tetragonal Ca2Au2In in No. 127 was studied in r2SCAN, where its N(E_F) including spin-orbit coupling equals 0.54 per eV per atom.
triclinic Tl2CrUCl8 in No. 2 was studied in r2SCAN+U+rVV10, where its effective electron mass at 16° to the c direction equals 11 m_0 and its electron effective mass at 13° from the b axis equals 37 m_0.
Within r2SCAN, K2PtCl6-type potassium hexahydridosilicate is found to have a shortest Si–H distance of 1.60 Å and a shortest K–H distance of 2.76 Å.
tetragonal HfZr4C4 in No. 87 was studied in r2SCAN, where its volume-normalized absorption cross section of a small nanosphere in water (400–700 nm) equals 16 μm²/μm³ and its volume-normalized absorption cross section of a small nanosphere in water (700–1350 nm) equals 6.0 μm²/μm³.
Within r2SCAN, Hf3VGa2N2 in P3m1 is found to have a N(E_F) including spin-orbit coupling of 0.28 per eV per atom.
Within r2SCAN+rVV10 shifted to the HSE06 gap, monoclinic MnAs2Se4 in No. 12 is found to have a static refractive index n(0) of 3.59, a high-frequency relative permittivity of 12.9, a RI at 589 nm of 4.75, a long-wavelength birefringence of 0.603, a Δn(589 nm) of 0.981 and an energy at which direct absorption first reaches 1 per micrometre of 1.51 eV.
tetragonal La6CoRuSn2 in No. 139 was studied in r2SCAN, where its occupation n_4d per Ru atom equals 7.3, its DOS-weighted average of E − E_F over occupied Ru 4d states equals -2.98 eV, its occupation n_5s per Sn atom equals 1.5, its DOS-weighted average of E − E_F over occupied Sn 5s states equals -6.80 eV, its occupation n_5p per Sn atom equals 3.1 and its DOS-weighted average of E − E_F over occupied Sn 5p states equals -1.49 eV.
LiHgSCl in R3m was studied in r2SCAN+rVV10 shifted to the HSE06 gap, where its static refractive index n(0) equals 2.29, its high-frequency relative permittivity equals 5.23, its RI at 589 nm equals 2.37, its long-wavelength birefringence equals 0.543, its Δn(589 nm) equals 0.603 and its energy at which direct absorption first reaches 1 per micrometre equals 1.46 eV.
Within r2SCAN, orthorhombic La2Pd5Au5 in No. 47 is found to have a N(E_F) including spin-orbit coupling of 0.30 per eV per atom.
HfCrAl5 in P4/mmm was studied in r2SCAN, where its volume magnetization μ_0M equals 0.26 T and its spin polarisation P(E_F) equals -18 %.
Within r2SCAN, hexagonal SrPd4In6 in No. 187 is found to have a DOS at the Fermi level of 0.33 per eV per atom.
Within r2SCAN, orthorhombic ZnInCrS4 in No. 74 is found to have an E_above_hull of 28 meV atom⁻¹, an atomisation energy per atom of 3.66 eV/atom and a mass per unit volume of 4.34 g/cm^3.